Calculated properties

With GFN1-xTB (tight binding), we obtain for GeSi5C6 in P3m1 (biaxial ε_∥ = -4.5%, (0001) plane) (remark: without LO-TO splitting) a highest-frequency Γ mode without LO–TO splitting of 821 cm^-1.

Calculations on brucite MgH2O2 with PBE+D3(BJ) (remark: without LO-TO splitting) yield a highest-frequency Γ mode without LO–TO splitting of 3749 cm^-1. When it is measured, the highest zone-centre phonon is 3698 cm⁻¹ (brucite, A2u O-H stretch, IR-active).